First-principles data

r2SCAN+SOC run on CrNi5Sb (P4/mmm) finished: orbital moments (spins along c, Cr) = 0.014 μB, orbital moments (spins along [110], Cr) = 0.012 μB
r2SCAN+rVV10 with HSE06 band edges run on hexagonal Hf(10-11) deposited on orthorhombic FeSe₂(001) (remark: this method failed a lab check: a barrier's change between two metals on one substrate) finished: electron barrier = 0.67 eV, hole barrier = 0.88 eV
r2SCAN+rVV10 with HSE06 band edges run on orthorhombic Ba₂ZnSb₂(010) deposited on rhombohedral BaNiF₆(10-10) (remark: this method missed its lab check) finished: conduction offset (film less substrate) = 0.35 eV
r²SCAN run on Hf4NiAuP2 (Pm) finished: quadrupole coupling size (Au) = 372 MHz, highest NQR line (Au) = 213 MHz
G₀W₀@HSE06 run on Cu₂ZnSiS₄ (Pmn2₁), on the r2SCAN structure finished: calculated band gap = 3.12 eV; vs measured: band gap = 3.25 eV (orthorhombic, wurtzite-derived)
r²SCAN run on Zr₂Cr₃Ru (Cmcm) finished: Curie temperature = 786 K, spin wave stiffness = 722 meV Å², exchange stiffness = 6.8 pJ/m
r2SCAN+SOC run on SrIrIn4 (Pmma) (remark: The undoped crystal's own electrons and holes change the coefficient by 10 μV/K or more up to 10²¹ per cm³ at 300 K, up to 10²¹ at 600 K and up to 10²¹ at 900 K, and the second set's often at heavier doping and lower temperature too. Those values hang on the overlap, and on giving electrons and holes the same relaxation time) finished: undoped Seebeck coefficient (c, 300 K) = 1 μV/K, undoped Seebeck coefficient (c, 600 K) = 1 μV/K
r2SCAN+U run on BaV₃O₈ (P2₁/m), at 300 K finished: median lifetime (heat carriers along the worst direction) = 1.2 ps